{"formula": "0.25 ML O(hcp)/Ru(0001)-(2×2)", "case": "surface Ru atom (bonded to 9 Ru, and to C of the adsorbate; 1.1 Å below the adsorbate-free surface's top heavy atom) beside reacted Cr(CO)6 (split into C5CrO5 (on Ru) and CO (on Ru)), coverage 0.99 per nm²", "xc": "PBEsol ΔSCF on r2SCAN+rVV10 geometries", "remark": "its lab check passed, but had no case like this; other products may be lower", "Ru 3d5/2 core-electron binding energy (CEBE) from EF on a scale anchored to one measured line [eV]": 279.80, "ΔBE(Ru 3d5/2) vs. the substrate peak [eV]": -0.19}
{"formula": "pristine RuAl(110)", "case": "surface Ru atom (bonded to 6 Al and 4 Ru, and to F of the adsorbate; level with the adsorbate-free surface's top heavy atom) beside intact adsorbed WF6, coverage 1.00 per nm²", "xc": "RPBE ΔSCF on r2SCAN+rVV10 geometries", "remark": "its lab check passed, but had no case like this; partly dissociated, with a bond stretched by over 18%; its calibration, in a metal, may not carry over; at best metastable, as a reacted form is lower", "Ru 3d5/2 core-electron binding energy (CEBE) from EF on a scale anchored to one measured line [eV]": 278.67}
{"formula": "Mo(110), with half a layer of O in threefold hollows (2×1)", "case": "Ru atom (bonded to 8 C) of intact adsorbed RuCpEt(CO)2, coverage 0.89 per nm²", "xc": "PBEsol ΔSCF on r2SCAN+rVV10 geometries", "remark": "its lab check passed, but had no case like this; its calibration, in a metal, may not carry over; less sure for a transition metal in a compound", "Ru 3d5/2 core-electron binding energy (CEBE) from EF on a scale anchored to one measured line [eV]": 280.50}